{"formula": "a free-standing (101) film of 8 cation layers cut from polar orthorhombic (Pca21) ZrO2", "case": "polar axis c, at -3% biaxial strain, with 1 × (OH⁻ added on the positive face and H⁺ added on the negative face) per 35 Å² cell", "xc": "r2SCAN+rVV10", "remark": "not checked against measurements", "effective coordination number in cation layer 7, counted from the positively polarized surface": 6.3, "effective coordination number in cation layer 8, counted from the positively polarized surface": 5.1}